Computed values

Formula, Symmetry, Method, Maximum theoretical PV efficiency for a 0.5-micrometer-thick absorber (direct absorption only) [%]
InAl2Br8, C2/m, r2SCAN+rVV10 shifted to the HSE06 gap, 6.9
C30H32N2O2S2Si2, P-1, r2SCAN+rVV10 shifted to the HSE06 gap, 11.3
C12H36I4O6S6Zn, R-3, r2SCAN+rVV10 shifted to the HSE06 gap, 6.0